Calculated properties

Compound & System & Method & Remark & Result \\
\hline
ferroelectric orthorhombic hafnia & Y-Y pair ($\mathrm{Y_{Hf}}$–$\mathrm{Y_{Hf}}$), charge -1, spin 1/2, about C1 symmetry, nucleus: Y with 7 O at 2.19 to 2.33 Å, part of the defect, 3.86 Å from the atom with the most spin & HSE06 & this charge is never the stable one; the electron may be partly the host's own & site spin magnetisation (Voronoi-cell integration) -0.001 electrons; atomic d spin population ρ$_d$ (PAW sphere) -0.001 electrons \\
4H-silicon carbide & N-Ti pair ($\mathrm{N_{i}}$–$\mathrm{Ti_{Si}}$), 4H polytype, charge 0, spin 1/2, on the quasi-cubic site of Si, about Cs symmetry, nucleus: Si with 4 C at 1.85 to 1.89 Å, 2.65 Å from the atom with the most spin, mean of 2 alike & PBEsol on HSE06 geometries & - & site spin magnetisation (Voronoi-cell integration) 0.059 electrons \\